First-principles data

## Ba$_{2}$FeBiO$_{6}$ (barium iron bismuth oxide) (space group Fm-3m)
MACE-MPA-0 (machine-learned potential) results
remark: not the ground state
lowest optical phonon at the zone centre (negative if imaginary): -37.20 cm⁻¹

## RuSbP (space group Pmn2$_{1}$)
SevenNet-0 (machine-learned potential) results
lowest optical phonon at the zone centre (negative if imaginary): 58.85 cm⁻¹